PBE0-D3(BJ)/SMD//B3LYP-D4 run on solution-phase reaction SiF(NHSiH3)3 + H2O → SiH3(NH2) + SiF(OH)(NHSiH3)2 (solvent: water), non-ionized species at 1 mol·L⁻¹ in pure water, solvent not modeled explicitly (remark: checked against only a few measurements) finished: Gibbs free energy of reaction at 25 °C = -30.3 kJ mol⁻¹
r2SCAN with half a core hole run on a-In–Ga–Zn–O with cation ratio In:Ga:Zn = 2:2:1, mean spectrum of 8 random O atoms, defect-free, melt-quenched sample 1, broadened by 1 eV, energy scale aligned to the experimental peak of ZnO (remark: not checked against measurements; a learned potential made the glass) finished: O K-edge σ_abs at peak 1 of 2 = 0.92 Mb, maximum cross-section σ_max of O K-edge absorption peak 2 of 2 = 1.09 Mb